compound & space group & system & method & result \\
\hline
BaSnO$_{2}$ & P2$_{1}$/c & indium substituting for tin & the study of a defect (r2SCAN, along one configuration coordinate) & defect electron-phonon coupling strength (Huang-Rhys S) 13.8; width of the acceptor-related luminescence band at room temperature 0.48 eV \\
Ag$_{2}$CdGeS$_{4}$ & Pna2$_{1}$ & phosphorus substituting for sulfur & the study of a defect (r2SCAN, along one configuration coordinate) & defect electron-phonon coupling strength (Huang-Rhys S) 5.2; width of the acceptor-related luminescence band at room temperature 0.23 eV \\
LiCd$_{2}$Zn$_{2}$AlS$_{6}$ & I$\bar{4}$2d & phosphorus substituting for sulfur & the study of a defect (r2SCAN+rVV10, along one configuration coordinate) & defect electron-phonon coupling strength (Huang-Rhys S) 11.3; width of the acceptor-related luminescence band at room temperature 0.35 eV \\
β-germanium(IV) selenide & P2$_{1}$/c & arsenic substituting for selenium & the study of a defect (r2SCAN+rVV10, along one configuration coordinate) & defect electron-phonon coupling strength (Huang-Rhys S) 11.1; width of the acceptor-related luminescence band at room temperature 0.29 eV \\
magnesium boronitride (Mg$_{3}$BN$_{3}$) & P4/mmm & lithium substituting for magnesium & the study of a defect (r2SCAN, along one configuration coordinate) & defect electron-phonon coupling strength (Huang-Rhys S) 9.3; width of the acceptor-related luminescence band at room temperature 0.47 eV \\
Li$_{4}$Zn$_{3}$S$_{5}$ & P$\bar{4}$m2 & phosphorus substituting for sulfur & the study of a defect (r2SCAN, along one configuration coordinate) & defect electron-phonon coupling strength (Huang-Rhys S) 7.4 \\
MgCd$_{2}$Se$_{2}$S & Cmc2$_{1}$ & arsenic substituting for selenium & the study of a defect (r2SCAN+rVV10, along one configuration coordinate) & defect electron-phonon coupling strength (Huang-Rhys S) 12.5; width of the acceptor-related luminescence band at room temperature 0.31 eV \\
BC$_{18}$O$_{2}$F$_{15}$ & P$\bar{1}$ & nitrogen substituting for oxygen & the study of a defect (r2SCAN+rVV10, along one configuration coordinate) & defect electron-phonon coupling strength (Huang-Rhys S) 3.2; width of the acceptor-related luminescence band at room temperature 0.54 eV \\
Li$_{2}$BaGeS$_{4}$ & I$\bar{4}$2m & phosphorus substituting for sulfur & the study of a defect (r2SCAN, along one configuration coordinate) & defect electron-phonon coupling strength (Huang-Rhys S) 13.6 \\
CuMg$_{4}$Zn$_{12}$Be$_{2}$AlTe$_{20}$ & I$\bar{4}$ & lithium substituting for zinc & the study of a defect (r2SCAN, along one configuration coordinate) & defect electron-phonon coupling strength (Huang-Rhys S) 6.9; width of the acceptor-related luminescence band at room temperature 0.22 eV \\
MgGa2SiAs4 & I-42m & Ge on As's site & the study of a defect (r2SCAN, along one configuration coordinate) & defect electron-phonon coupling strength (Huang-Rhys S) 10.0; width of the acceptor-related luminescence band at room temperature 0.30 eV \\
HfZrN$_{2}$IBr & P2$_{1}$/m & carbon substituting for nitrogen & the study of a defect (r2SCAN+rVV10, along one configuration coordinate) & defect electron-phonon coupling strength (Huang-Rhys S) 9.7; width of the acceptor-related luminescence band at room temperature 0.43 eV \\